First-principles data

[DFT-HSE06] BP0.238As0.762O4 in I-4, random alloy: theoretical band gap with spin-orbit coupling = 7.08 eV, least direct gap at the points calculated = 8.12 eV, theoretical gap bowing = 2.31 eV